{"compound": "trigonal ordered Sn0.25Si0.75", "space_group": "P3m1", "method": "LDA", "cell length a [Å]": 3.986, "unit cell dimension c [Å]": 6.622, "theoretical density [g cm⁻³]": 3.699, "mean nearest-neighbour distance [Å]": 2.401, "average distance d_avg from Si to the 4 nearest atoms [Å]": 2.436}
{"compound": "monoclinic GaIn2AsSb2", "space_group": "Cm", "method": "PBEsol", "cell length a [Å]": 7.633, "b [Å]": 13.27, "unit cell dimension c [Å]": 4.393, "theoretical density [g cm⁻³]": 5.636, "mean nearest-neighbour distance [Å]": 2.611, "average distance d_avg from Ga to the 4 nearest atoms [Å]": 2.597}
{"compound": "HfC", "system": "film with its surfaces parallel to the (110) planes, ~14 Å thick", "method": "LDA", "cell length a [Å]": 3.236, "b [Å]": 4.577, "mean nearest-neighbour distance [Å]": 2.237, "thickness between the outermost atoms [Å]": 12.83}
{"compound": "rhombohedral TiNi2MnO6", "space_group": "R3", "system": "substitutional Co on the Ni site (site 1 of 2), substituted fraction x = 1/8", "method": "PBEsol", "cell length a [Å]": 4.905, "unit cell dimension c [Å]": 13.54, "mean dopant–neighbour distance over the 6 closest atoms [Å]": 2.020, "ΔV_atom/V_atom [%]": 0.214}
{"compound": "rhombohedral Sb2S3", "space_group": "R-3m", "system": "(0001) biaxial strain, ε_∥ = -0.5%", "method": "PBE+D3(BJ)", "cell length a [Å]": 3.859, "unit cell dimension c [Å]": 27.32}
{"compound": "monoclinic ordered In0.25Ga0.5Al0.25Sb", "space_group": "Pm", "system": "substitutional Pb on the In site, substituted fraction x = 1/4", "method": "PBE", "cell length a [Å]": 7.352, "b [Å]": 4.477, "unit cell dimension c [Å]": 7.781, "mean dopant–neighbour distance over the 4 closest atoms [Å]": 2.960, "ΔV_atom/V_atom [%]": 1.088}
{"compound": "cubic Ge3N4", "space_group": "I-43d", "system": "substitutional S on the N site, substituted fraction x = 1/16", "method": "PBEsol", "cell length a [Å]": 6.953, "mean dopant–neighbour distance over the 3 closest atoms [Å]": 2.254, "ΔV_atom/V_atom [%]": 5.165}
{"compound": "epsilon-FeSi", "space_group": "P213", "method": "r2SCAN", "cell length a [Å]": 4.405, "measured": "a = 4.517 Å (B20)"}